ZrMo3C2N2 in P-3m1 by LDA => electronic density of states near the Fermi level (within about 0.2 eV) 0.387 states/eV per atom
NiAs-type TiS, ε_[0001] = +0.8%, uniaxial by PBE => electronic density of states near the Fermi level (within about 0.2 eV) 0.536 states/eV per atom
L11 CuNi by PBE (remark: doubtful) => electronic density of states near the Fermi level (within about 0.2 eV) 0.841 states/eV per atom
LiO8 in C2/m, +1% biaxial strain in the (001) plane by rev-vdW-DF2 => electronic density of states near the Fermi level (within about 0.2 eV) 0.382 states/eV per atom, strain energy 0.697 meV/atom, average in-plane normal stress (+ tensile, − compressive) 0.979 GPa
beta-MoB in Cmcm, #63 by optB88-vdW => electronic density of states near the Fermi level (within about 0.2 eV) 0.454 states/eV per atom, average Fermi velocity 5.799 10⁵ m/s
Ni2LuSi2 in I4/mmm, #139 by WC => electronic density of states near the Fermi level (within about 0.2 eV) 0.612 states/eV per atom
GePbCSn in Pmm2, #25, at 4.5 GPa by PBEsol => electronic density of states near the Fermi level (within about 0.2 eV) 0.246 states/eV per atom
PdPtGe2 in Pmn21, #31, at 2.5 GPa by optB88-vdW => electronic density of states near the Fermi level (within about 0.2 eV) 0.273 states/eV per atom